DFT results

With ωB97M-V//ωB97X-D3(BJ), we obtain for the gas-phase dissociative ionization e⁻ + AlH2(NMe2) → AlH2 + NMe2⁺ + 2 e⁻ (remark: not checked against measurements; a ground state's spin is unsure; the ion is taken intact, though it has a lower isomer) a thermodynamic threshold (T = 0 K) of 12.94 eV.

Calculations on the gas-phase dissociative ionization e⁻ + CF3CH2OCF2CHF2 → CHF2CFOCH2CF3⁺ + F + 2 e⁻ (parent molecule: 1,1,2,2-tetrafluoroethyl 2,2,2-trifluoroethyl ether) with ωB97M-V//ωB97X-D3(BJ) yield a thermodynamic threshold (T = 0 K) of 12.76 eV.